Calculated properties

When hexagonal Nb₆FeAs₂ (P6̄2m) is calculated with PBEsol, the ΔH_f is -0.43 eV per atom.